First-principles data

TaScC2 in R-3m, No. 166, C-site S (S_C), 1 out of 14; GGA-PBE; density of states within about 0.4 eV of the Fermi level: 0.158 states/eV per atom
Ni3CoSi8 in Cmmm, No. 65, Ni-site Mn (Mn_Ni) (site 1 of 2), 1 out of 6; r2SCAN meta-GGA; density of states within about 0.4 eV of the Fermi level: 0.228 states/eV per atom